DFT results

## α-cristobalite SiO2(101) slab bearing 4.9 single silanols (≡Si-OH) per square nanometer of surface, band of the Si-O stretch of OH bonded to Si (mixed with the motion of the slab's own bonds; bend of OH bonded to Si; 7 modes per cell) at the reacting site before the step Hf-O-H* + HfCl4 → Hf-O-HfCl3* + HCl (earlier: HfCl4 binds at O-H and loses Cl as HCl, then H2O replaces the grafted group's Cl with OH, releasing HCl (three times)), slab model with a cell area of 1.6 nm²
PBEsol results
remark: not checked against measurements; rough, from few k-points
infrared intensity (per cell, summed over both in-plane directions): 670 km/mol